Simulation summary

formula, space group, system, theory, remark, result
substitutional Si impurity at a lattice site 2.4 Å beneath the (111) surface of Al, -, -, RPBE on rescaled rev-vdW-DF2 geometries, the same calculation in rev-vdW-DF2 missed its lab check on pure metals, reaction energy ΔE for host + Si(s) → Si-substituted host + Al(s) 0.44 eV; E_segr from a like site at 4.7 Å depth to this site (negative if exothermic) -0.05 eV
wurtzite AlN with Lu on 16.7% of the cation sites, -, "(0001) film at -2% biaxial strain, one quasi-random Al40Lu8N48 cell", r2SCAN+rVV10, -, Al effective coordination number 4.0; average first-shell bond length of Al 1.887 Å; Lu effective coordination number 4.0; average first-shell bond length of Lu 2.130 Å; N effective coordination number 3.8; average first-shell bond length of N 1.905 Å
"InGaZnO₄ (amorphous, low density, 5.53 g/cm³)", -, "O atom (bonded to 1 In, 1 Ga and 2 Zn; 3.27 Å from the defect) at an O vacancy (charge +2; the missing O was bonded to 2 In and 1 Ga; nearest metals In at 2.5 Å, Ga at 3.0 Å, In at 3.0 Å, Zn at 3.1 Å and In at 3.3 Å)", r²SCAN, such values missed their lab check; a learned potential made the glass, NQCC C_Q for ¹⁷O 2.58 MHz; quadrupolar asymmetry parameter η_Q 0.23
splitting of surface-bound N₂H₄ into 2 surface-bound NH₂ fragments on molybdenum(110) with a pre-existing bromine coverage of 3.6 atoms per nm², -, simulation cell of 1.12 nm² in the surface plane, harmonic transition-state theory on rev-vdW-DF2, this method missed its lab check on clean surfaces' barriers, "decadic logarithm of the forward rate coefficient in s⁻¹ at 200 °C 10.8; decadic logarithm of the forward rate coefficient in s⁻¹ at 300 °C 11.2; decadic logarithm of the forward rate coefficient in s⁻¹ at 400 °C 11.6; log10 k_b (s⁻¹ per site, unit coverages) at 300 °C -12.2"
wurtzite AlN with Zn on 8.33% of the cation sites and Zr on 8.33% of the cation sites, -, "stress-free, one quasi-random Al40Zn4Zr4N48 cell", DFT-LDA, the same calculation in r2SCAN+rVV10 missed its lab check, ion-clamped dielectric constant perpendicular to c 5.04; high-frequency dielectric constant parallel to the c axis 5.36
amorphous In-Ga-O with In:Ga = 1:1, -, "Ga atom (bonded to 4 O; 3.58 Å from the defect) at interstitial H (charge +1; as a hydroxyl; nearest metals Ga at 2.4 Å, In at 2.6 Å, Ga at 2.9 Å, In at 3.0 Å and In at 3.2 Å)", HSE06 on r2SCAN geometries, such values missed their lab check; a learned potential made the glass, ⁷¹Ga quadrupole coupling constant (C_Q) -9.4 MHz
Hf₂Si, I4/mcm, Si self-interstitial, r²SCAN, this method missed its lab check on diffusion in compounds, "migration barrier along c 0.45 eV; activation energy for diffusion along c (formation + migration), stoichiometric crystal at 300 °C 5.16 eV"
SiH₄ adsorption on the pristine WC(0001) slab with W termination, -, "intact molecule, surface coverage 1.14 nm^-2", r2SCAN+rVV10, "at best metastable, as a reacted form is lower in r2SCAN+rVV10", "surface deformation energy 0.11 eV; deformation energy of the adsorbate 1.89 eV; adsorbate-surface interaction energy relative to the deformed fragments -5.02 eV; E_ads,nl (nonlocal dispersion part of the adsorption energy) -0.30 eV; ΔZPE of adsorption 0.00 eV; highest harmonic wavenumber of the adsorbate 2228 cm-1"